Computed values

| formula | space group | theory | bulk modulus B [GPa] |
|---|---|---|---|
| Ca5Cu2Sn5 | Immm | r2SCAN | 50 |
| C7H9BrClNO4 | P-1 | r²SCAN+rVV10 | 13 |
| Bi2Ag2CaBa | P-3m1, trigonal | r²SCAN+rVV10 | 44 |
| NbMnLaBaO6 | P1, triclinic | r²SCAN+U | 138 |
| GaNiY | P6_3/mmc, hexagonal | r2SCAN | 94 |
| FeAgGe2O6 | C2/c, monoclinic | r²SCAN+U | 113 |
| osmium trioxide difluoride | P2_1/c, monoclinic | r²SCAN+rVV10 | 24 |
| Ga2VTi | P4/mmm, tetragonal | r2SCAN | 122 |